Computed values

I-Cu2WS4 (I-42m), Cl on S's site, in the growth that favours it most by r2SCAN+rVV10 with HSE06 band edges → formation energy with the Fermi level at midgap 1.45 eV
CaS2C2N2 (C2/c, no. 15), point defect H(i) by r2SCAN with HSE06 band edges → emission linewidth at room temperature for electron capture by the 0 charge state 0.63 eV
MnLaSbO (P4/nmm, no. 129), (110)-oriented surface, terminated by a half-occupied layer of MnO over LaSb, from the bulk band edges by r²SCAN → VBM depth below vacuum 3.9 eV
Al11O15N (P1, no. 1), point defect V(Al), Wyckoff site 1a, x = 0.27, y = 0.75, z = 0.74 by r2SCAN with HSE06 band edges → (+1/0) thermodynamic transition level above the valence band edge 0.22 eV, (+1/0) thermodynamic transition level below the conduction band edge 5.73 eV, (-2/-3) thermodynamic transition level above the valence band edge 4.18 eV, (-2/-3) thermodynamic transition level below the conduction band edge 1.77 eV